Calculations on tetragonal Rb₂CuFeF₆ (space group #139) with HSE06 yield an E_g (HSE06) of 1.93 eV. Calculations on tetragonal Ba₃Fe₂O₆ (space group #139) with HSE06 yield an E_g (HSE06) of 3.02 eV. Calculations on α-molybdenum(III) chloride (space group #12) with HSE06 yield an E_g (HSE06) of 3.57 eV. Calculations on orthorhombic CoMnS₂ (space group #26) with HSE06 yield an E_g (HSE06) of 2.04 eV.